Simulation summary

C26H12S8 (space group P-1), at 2 GPa; r2SCAN+D3(BJ) (remark: doubtful); average electron effective mass 1.80 m₀
Co4GePtSi4V2 (space group I4mm); MS1; density of states within about 0.4 eV of the Fermi energy 0.380 states/eV per atom; spin polarization around the Fermi energy 21.74 %; max. atomic spin moment m_s 0.736 μB
Pt2Pb5 (space group R-3m); DFT-HSE06; calculated E_gap 0.00 eV
GaZn2Zr (space group P6_3/mmc); DFT-PBEsol; density of states within about 0.2 eV of the Fermi energy 0.610 states/eV per atom